monoclinic hafnium oxide (space group P2₁/c), arsenic substitutional on oxygen, at the O site with 4 Hf neighbors (average distance 2.20 Å), spin moment 1 μB in the +4 charge state and 0 μB in the +3 charge state by DFT-HSE06 (remark: it has rearranged away from the named sites; one charge is never the lowest (negative U); an unsure charge correction; such energies were too low in their lab check) → classical (Franck-Condon) emission energy for radiative electron capture at charge +4 3.31 eV, optical ionization energy (vertical) for electron detrapping from charge +3 5.13 eV
cubic silicon carbide (space group F4̄3m), (111) CTB, rotation twin by PBEsol on r2SCAN geometries → fault-induced potential step ΔV (electron potential energy), crossing towards the cation face 0.122 eV
the reaction Ti(CH3CH(CH3)O)2* → Ti(CH3CH(CH3)O)* + CH3CH(CH3)O* on Si-terminated C54-TiSi2(111) by r2SCAN+rVV10//rev-vdW-DF2 (remark: the same calculation in rev-vdW-DF2 missed its lab check) → ETS − EIS, with the adsorbed reactant as initial state 0.36 eV
AlB2-type CaGa₂ (space group P6/mmm), r²SCAN geometry by HSE06 + Boltzmann transport with a constant mean free path (remark: the same calculation in r2SCAN missed its lab check; the lattice has imaginary phonons at 295 K in one or more functionals; a component's sign depends on the scattering that is assumed) → ordinary Hall coefficient for B ∥ a and ωcτ ≪ 1 at 295 K (RH < 0 for electrons) 0.247 ×10⁻¹⁰ m³/C, RH (ordinary, B → 0, B ∥ c, T = 295 K, negative if electron-like) 8.61 ×10⁻¹⁰ m³/C, direction-averaged initial slope dρ_H/dB of the ordinary Hall resistivity at 295 K (negative if electron-like) 3.04 ×10⁻¹⁰ m³/C
parallel bilayer of PtS2 on H-MoTe2 midway between AbA BcA and AbA CaB stacking, anion positions in capital letters, lowest plane first, strained to remove the lattice mismatch by rev-vdW-DF2 (remark: not checked against measurements; sensitive to the choice of valence shells) → ΔE relative to AbA BcA stacking 37.75 meV per unit cell, d_int (distance between the layers' facing atomic planes) 3.233 Å
dissociative electron attachment to gas-phase MoI₂ yielding MoI⁻ + I by B2GP-PLYP-D3(BJ)//ωB97X-D3(BJ) (remark: not checked against measurements) → 0 K thermochemical limit for the reaction 1.34 eV
amorphous ZrO2, one N2 molecule, at one cell's bottleneck, in a ring of 5 Zr and 5 O atoms, centred 1.2 Å from the nearest atom of the undisturbed glass, closest contact N to O 2.25 Å by r2SCAN on r2SCAN+rVV10 geometries (remark: not checked against measurements; a learned potential made the glass; bonds of the glass change; for the intact gas, which may also react with the glass; a lower path may be missing) → permeation barrier (highest point on the lowest-barrier path through the glass, relative to the free gas) 5.04 eV, diffusion barrier (highest point on the lowest-barrier path through the glass, relative to the lowest-energy site) 3.58 eV
neutral B atom interacting with a neutral Hf atom in vacuum, ΔE = E_pair − ΣE_atom, lowest electronic state identified by scalar-relativistic PBE0 (remark: not checked against measurements; lacks spin-orbit coupling, which matters here) → E_int at R = 1.3 Å 7.862 eV, E_int at R = 1.4 Å 4.068 eV, E_int at R = 1.5 Å 1.570 eV, E_int at R = 1.6 Å -0.086 eV, E_int at R = 1.8 Å -1.982 eV
amorphous In-Zn-O with In:Zn = 1:1, O atom (neighbours In at 2.11 Å (which has 5 O), In at 2.30 Å (6 O), In at 2.31 Å (6 O), Zn at 2.45 Å (5 O)), undefected host, quenched structure no. 2, broadening width 1 eV, energies corrected to reproduce the experimental peak in ZnO by r2SCAN with half a core hole (remark: not checked against measurements; a learned potential made the glass) → maximum cross-section σ_max of the 1st of 2 O K-edge absorption peaks 1.16 Mb, σ_abs at O K-edge peak 2 of 2 1.18 Mb
the gas-phase dissociative electron attachment e⁻ + SiMe3(NEtMe) → SiMe2(NEtMe)⁻ + CH3 by r2SCAN-D4//ωB97X-D3(BJ) (remark: not checked against measurements) → 0 K thermochemical limit for the reaction 2.84 eV
gas-phase dissociation SiH(OEt)3⁺ → Si(OEt)3 + H⁺ by ωB97M-V//ωB97X-D3(BJ) (remark: not checked against measurements) → 0 K dissociation energy 8.15 eV
amorphous Ga-Zn-O with Ga:Zn = 1:1, Zn atom (neighbours O at 1.91, 1.93, 1.96 and 2.00 Å; nearest metal Ga at 3.10 Å; 7.06 Å from the defect) at an O vacancy holding one H (charge 0; as H on metal; the missing O was bonded to 1 Ga and 3 Zn; nearest metals Zn at 1.7 Å, Zn at 2.0 Å, Ga at 2.2 Å, Zn at 2.3 Å and Ga at 3.3 Å) by LAK on r2SCAN geometries (remark: not checked against measurements; a learned potential made the glass; the isotropic part lacks core polarization; this form is never the stable one in HSE06) → isotropic HFCC of ⁶⁷Zn 7.5 MHz, smallest-magnitude principal value of the ⁶⁷Zn hyperfine tensor 6.8 MHz, zinc-67 principal hyperfine parameter A of intermediate magnitude 7.1 MHz, largest-magnitude ⁶⁷Zn A-tensor principal component 8.7 MHz
the gas-phase ion-pair formation e⁻ + TaCl5(NMe3) → TaCl4(NMe3)⁺ + Cl⁻ + e⁻ by B2GP-PLYP-D3(BJ)//ωB97X-D3(BJ) (remark: not checked against measurements) → 0 K thermochemical limit for the reaction 6.49 eV
clean Ir(111) surface, surface Ir atom (bonded to 9 Ir, and to Ti of the adsorbate; level with the adsorbate-free surface's top heavy atom) beside intact adsorbed TiF4, adsorption density 0.98 nm⁻² by r2SCAN ΔSCF on r2SCAN+rVV10 geometries (remark: its lab check passed, but had no case like this) → Ir 4f7/2 BE (vs. EF, one-point calibration to experiment) 60.39 eV, Ir 4f7/2 relative binding energy (substrate line set to zero) -0.42 eV, Ir 4f7/2 BE shift from the substrate line (initial-state part only) -0.59 eV, Ir 4f7/2 core-level shift from the substrate line (final-state part only) 0.17 eV
gas-phase dissociative ionization e⁻ + Rh(acac)(chd) → Rh(acac) + chd⁺ + 2 e⁻, acac: acetylacetonato, chd: 1,3-cyclohexadiene by r2SCAN-D4//ωB97X-D3(BJ) (remark: not checked against measurements; a ground state's spin is unsure) → 0 K thermochemical limit for the reaction 11.21 eV
hexagonal Au₂Ba (space group P6/mmm) by RPBE + Boltzmann transport with electron-phonon scattering (remark: the same calculation in r2SCAN missed its lab check) → electron-phonon resistivity at 295 K along [100] 18.4 μΩ cm, phonon-limited electrical resistivity along c at 295 K 38.3 μΩ cm, phonon-limited electrical resistivity at 295 K from the direction-averaged conductivity 22.2 μΩ cm, electron mean free path λ at 295 K, from the ρλ product and the phonon-limited resistivity 11.1 nm
SiN_ads → N_ads + Si_ads on Al₃Ti(110), Al-terminated by harmonic transition-state theory on r2SCAN+rVV10//rev-vdW-DF2 (remark: the same calculation in rev-vdW-DF2 missed its lab check on barriers) → 200 °C forward rate constant, log10(k/s⁻¹) 6.9, 300 °C forward rate constant, log10(k/s⁻¹) 7.9, 400 °C forward rate constant, log10(k/s⁻¹) 8.6, log10 of the reverse rate constant in s⁻¹ at 300 °C, per site at unit coverages 7.7
TiP-type HfAs (space group P63/mmc), r2SCAN structure by LAK + Boltzmann transport with a constant relaxation time (remark: the same calculation in r2SCAN missed its lab check on Hall coefficients for a constant mean free path) → ordinary Hall coefficient for B ∥ a and ωcτ ≪ 1 at 295 K (RH < 0 for electrons) -19.4 ×10⁻¹⁰ m³/C, RH (ordinary, B → 0, B ∥ c, T = 295 K, negative if electron-like) -7.57 ×10⁻¹⁰ m³/C, direction-averaged initial slope dρ_H/dB of the ordinary Hall resistivity at 295 K (negative if electron-like) -15.5 ×10⁻¹⁰ m³/C
MIM structure with a monoclinic HfO₂(010) dielectric, TiN(001) electrodes and 3.7 × 10¹⁴ cm⁻² of excess O, N atom (bonded to 5 Ti at 2.08 to 2.17 Å and 1 Al at 2.28 Å; bonded to the added Al; 2.1 Å into the electrode from the electrode's outer plane) at Al on Ti's site (in the electrode's outer plane) in a stack by PBEsol ΔSCF on r2SCAN geometries (remark: atoms' shifts narrowly missed their lab check; one small model of the interface) → N 1s BE (vs. EF, calibrated to one measured line) 397.08 eV, N 1s binding energy shift with respect to the average peak position within the electrode without the defect -0.29 eV, initial-state term of the N 1s XPS chemical shift, measured from the mean peak position within the electrode of the model without the defect -0.32 eV, final-state contribution to the N 1s core-level shift relative to the mean line inside the electrode without the defect 0.03 eV
ZrO₂ in the monoclinic P21/c structure with 1.56% O-site vacancies, uncompensated, clamping: polar-phase (001) plane at 0% biaxial strain, orientation: lowest in energy for this phase, cell: Zr₃₂O₆₃ by r2SCAN+rVV10 → monoclinic angle β 98.6 °, volume per cation 34.72 Å^3, mean biaxial stress (tension positive) -0.8 GPa
CaHgPb (space group P63/mmc), r2SCAN structure by HSE06 + Boltzmann transport with a constant mean free path (remark: the same calculation in r2SCAN missed its lab check) → ordinary Hall coefficient for B ∥ a and ωcτ ≪ 1 at 295 K (RH < 0 for electrons) -1.93 ×10⁻¹⁰ m³/C, RH (ordinary, B → 0, B ∥ c, T = 295 K, negative if electron-like) -6.94 ×10⁻¹⁰ m³/C, direction-averaged initial slope dρ_H/dB of the ordinary Hall resistivity at 295 K (negative if electron-like) -3.60 ×10⁻¹⁰ m³/C
amorphous InGaZnO_x (In/Ga/Zn molar ratio 3/2/1), O atom (bonded to 1 In and 2 Ga; 2.59 Å from the defect) at an O vacancy holding one H (charge -1; as H on metal; the missing O was bonded to 3 In and 1 Ga; nearest metals Ga at 2.0 Å, In at 2.3 Å, In at 2.3 Å, In at 2.8 Å and Zn at 3.5 Å) by DFT-r2SCAN (remark: such values missed their lab check; a learned potential made the glass; it may ionize in a larger cell; metals trap two of the electrons, and in HSE06 such forms are almost never as stable as charge +1; includes a lasting rearrangement of the glass; the sign means little, as η is near 1) → ¹⁷O NMR quadrupolar coupling parameter C_Q -4.48 MHz, asymmetry parameter η of the electric field gradient tensor 0.97
5-atom rhodium cluster on the α-cristobalite SiO₂(101) surface functionalized with 4.9 Si-CH₃ groups/nm², lowest-energy structure found, unreacted with the surface by r2SCAN+rVV10 (remark: this method missed its lab check; an atom lies within the surface; rests on an intact structure that is metastable against reacting with the surface) → binding energy per atom relative to isolated adatoms (positive = bound) 1.41 eV, reaction energy for cluster(N) → cluster(N−1) + isolated adatom, all adsorbed 2.06 eV
a Si dangling bond (backed by three O) with added H near the interface of nitrided SiO2 on Si(110), 6.1 Å into the amorphous SiO2 from interface 1 by DFT-HSE06 (remark: one site in one model; a lower structure may be missing; this method missed its lab check) → passivation reaction energy referenced to molecular H₂ (EF at Si mid-gap, negative = exothermic) -1.94 eV